crystal & case & theory & remark & thermodynamically stable charge state at E$_F$ = E$_{VBM}$ of orthorhombic HfO$_2$ [e] & q$_{stable}$ at E$_F$ = E$_{CBM}$ of orthorhombic HfO$_2$ [e] \\
\hline
O interstitial near the o-HfO$_2$(100)/a-SiO$_2$ interface & 1.3 Å into the amorphous SiO2 from interface 1, bonded to 1 O + 1 Si at charge 0, bonded to 1 Hf + 1 Si at charge -2 & HSE06 & one site in one model; shallow levels aren't counted & 0.00 & -2 \\